Within B3LYP-D4/C-PCM, Int-2 in the acidic hydrolytic breaking of the silicon–nitrogen bond of SiF$_{3}$–NHSi(NH$_{2}$)$_{3}$ (cluster model for silicon nitride) with aqueous H$_{3}$O⁺ (3 further explicit waters, etchant at 1 mol/L, associative path; at this point: adduct) is found to have a Si-N distance (bond to the leaving group) of 1.744 Å, a Si-O distance (new bond) of 1.681 Å and an angle between the new bond and the bond to the leaving group of 121 degrees.

Within PBEsol on HSE06 geometries, Pd on C's site in C (space group Fd-3m) (charge 0, spin 1, about C3v symmetry) is found to have a net spin on all the C atoms of 1.51 electrons and a net spin on all the Pd atoms of 0.49 electrons.